Compound & Symmetry & Theory & Remark & Formation energy [eV/atom] \\
\hline
Si$_{8}$C$_{2}$SnGe$_{5}$ & Fmm2, no. 42 & HSE06 & doubtful: it includes the strain energy of another functional's geometry & 0.33 \\